Calculated properties

| Compound | Case | Theory | Remark | Result |
|---|---|---|---|---|
| low-density a-InGaZnO₄ (ρ = 5.24 g/cm³) | Ga atom (with a share of the trapped electrons; neighbours O at 1.90, 1.92 and 1.96 Å; nearest metal In at 2.70 Å; 2.69 Å from the defect) at interstitial H (charge -1; as a hydroxyl; nearest metals Zn at 2.4 Å, Zn at 2.4 Å, Ga at 2.7 Å, In at 3.0 Å and Zn at 3.4 Å) | HSE06 on r2SCAN geometries | such values missed their lab check; a learned potential made the glass; metals trap two of the electrons, and in HSE06 such forms are almost never as stable as charge +1; includes a lasting rearrangement of the glass | nuclear quadrupole coupling constant C_Q of ⁷¹Ga 18.3 MHz; η_Q 0.77 |
| amorphous 2:1:2 indium-gallium-zinc oxide | Ga atom (bonded to 4 O at 1.83 to 1.86 Å), defect-free quenched configuration #2 | LAK on r2SCAN geometries | such values missed their lab check; a learned potential made the glass; the sign means little, as η is near 1 | nuclear quadrupole coupling constant C_Q of ⁷¹Ga 10.2 MHz |
| amorphous oxide of Ga and Zn in the atomic ratio 2:1 | Ga atom (bonded to 5 O at 1.86 to 2.20 Å), defect-free quenched configuration #1 | r²SCAN | such values missed their lab check; a learned potential made the glass | nuclear quadrupole coupling constant C_Q of ⁷¹Ga -23.7 MHz; η_Q 0.73 |
| amorphous 3:1:2 indium-gallium-zinc oxide | Ga atom (bonded to 4 O; 3.88 Å from the defect) at an O vacancy (charge 0; the missing O was bonded to 3 In; nearest metals In at 1.8 Å, In at 1.8 Å, In at 2.1 Å, Ga at 3.6 Å and Zn at 3.7 Å) | HSE06 on r2SCAN geometries | such values missed their lab check; a learned potential made the glass | nuclear quadrupole coupling constant C_Q of ⁷¹Ga -17.8 MHz |
| amorphous 4:2:3 indium-gallium-zinc oxide | Ga atom (bonded to 4 O; 2.96 Å from the defect) at interstitial H (charge +1; as a hydroxyl; nearest metals Zn at 2.4 Å, In at 2.5 Å, Zn at 2.6 Å, In at 2.7 Å and Ga at 3.0 Å) | HSE06 on r2SCAN geometries | such values missed their lab check; a learned potential made the glass; the sign means little, as η is near 1 | nuclear quadrupole coupling constant C_Q of ⁷¹Ga 13.5 MHz |
| amorphous In-Ga oxide (In:Ga = 1:2) | Ga atom (bonded to 4 O; 3.68 Å from the defect) at an O vacancy (charge 0; the missing O was bonded to 2 In and 2 Ga; nearest metals Ga at 1.5 Å, In at 1.9 Å, In at 2.3 Å, Ga at 2.5 Å and Ga at 3.4 Å) | LAK on r2SCAN geometries | such values missed their lab check; a learned potential made the glass | nuclear quadrupole coupling constant C_Q of ⁷¹Ga 18.1 MHz |
| amorphous In-Ga-Zn oxide (In:Ga:Zn = 1:1:2) | Ga atom (bonded to 4 O at 1.83 to 1.86 Å), defect-free, quenched sample 5 | r²SCAN | such values missed their lab check; a learned potential made the glass | nuclear quadrupole coupling constant C_Q of ⁷¹Ga 8.0 MHz; η_Q 0.85 |
| glassy Ga₂O₃ | Ga atom (bonded to 5 O; to 4 O without the defect; 3.81 Å from the defect) at an O vacancy holding one H (charge -1; as H on metal; the missing O was bonded to 3 Ga; nearest metals Ga at 1.7 Å, Ga at 1.9 Å, Ga at 2.3 Å, Ga at 3.4 Å and Ga at 3.6 Å) | r²SCAN | such values missed their lab check; a learned potential made the glass; metals trap two of the electrons, and in HSE06 such forms are almost never as stable as charge +1 | nuclear quadrupole coupling constant C_Q of ⁷¹Ga 10.2 MHz; η_Q 0.50 |
| amorphous 10:1:1 indium-gallium-zinc oxide | Ga atom (bonded to 4 O; 3.12 Å from the defect) at an O vacancy holding two H (charge 0; as two H on metals; the missing O was bonded to 3 In; nearest metals In at 1.7 Å, In at 2.3 Å, In at 2.3 Å, In at 3.1 Å and In at 3.6 Å) | HSE06 on r2SCAN geometries | such values missed their lab check; a learned potential made the glass; the sign means little, as η is near 1 | nuclear quadrupole coupling constant C_Q of ⁷¹Ga -14.9 MHz |
| amorphous 4:1:1 indium-gallium-zinc oxide | Ga atom (with a share of the trapped electrons; neighbours O at 1.86, 1.86 and 1.92 Å; nearest metal In at 2.61 Å; 2.62 Å from the defect) at an O vacancy holding one H (charge -1; as H on metal; the missing O was bonded to 3 In and 1 Ga; nearest metals In at 2.2 Å, In at 2.2 Å, Ga at 2.6 Å, In at 2.9 Å and In at 3.0 Å) | LAK on r2SCAN geometries | such values missed their lab check; a learned potential made the glass; metals trap two of the electrons, and in HSE06 such forms are almost never as stable as charge +1; includes a lasting rearrangement of the glass | nuclear quadrupole coupling constant C_Q of ⁷¹Ga -21.4 MHz; η_Q 0.54 |
| amorphous 1:2:1 indium-gallium-zinc oxide | Ga atom (bonded to 5 O; 3.93 Å from the defect) at interstitial H (charge +1; as a hydroxyl; nearest metals In at 2.5 Å, Ga at 2.5 Å, In at 2.6 Å, Ga at 3.0 Å and Ga at 3.0 Å) | HSE06 on r2SCAN geometries | such values missed their lab check; a learned potential made the glass; includes a lasting rearrangement of the glass | nuclear quadrupole coupling constant C_Q of ⁷¹Ga 10.2 MHz |
| amorphous 1:1:4 indium-gallium-zinc oxide | Ga atom (bonded to 4 O; 2.74 Å from the defect) at an O vacancy holding one H (charge -1; as H on metal; the missing O was bonded to 1 Ga and 2 Zn; nearest metals Zn at 1.6 Å, Zn at 1.7 Å, Zn at 2.1 Å, Zn at 2.2 Å and Zn at 3.3 Å) | r²SCAN | such values missed their lab check; a learned potential made the glass; it may ionize in a larger cell; metals trap two of the electrons, and in HSE06 such forms are almost never as stable as charge +1; includes a lasting rearrangement of the glass | nuclear quadrupole coupling constant C_Q of ⁷¹Ga 8.8 MHz; η_Q 0.72 |